[MACE-MPA-0 (machine-learned potential)] BaPbHfNbO6 in I-4m2, no. 119: average volume per atom = 14.5 Å^3/atom